First-principles data

Task: estimate the DFT (PBEsol) result for Cl on Se's site next to O on Se's site in 2H-WSe2 [P63/mmc] (2H polytype, at the measured lattice, charge +1, C3v symmetry).
Answer: average distance between the defect O atom and 3 neighboring W atoms 2.057 Å and average distance between the defect Cl atom and 3 neighboring W atoms 2.475 Å